Computed values

compound, symmetry, system, theory, result
Ti7MnGe4, "C2/m, monoclinic", +0.8% biaxial strain in the (001) plane, r²SCAN, DOS within ~0.4 eV of EF 0.701 states/eV per atom; E_strained − E_unstrained 2.192 meV per atom; avg. in-plane stress (+ = tension) 2.719 GPa
Mo3GaC2, P63/mmc, -, HSE06, DOS within ~0.4 eV of EF 0.540 states/eV per atom
MnBiSbO6, P312, -, rMS-RPBEl, DOS within ~0.4 eV of EF 0.137 states/eV per atom; spin polarisation near the Fermi level 90.50 %; largest local spin magnetic moment μ_spin 4.529 μ_B
Ta2WSnSe8, P3m1, -, r²SCAN+rVV10, DOS within ~0.4 eV of EF 0.421 states/eV per atom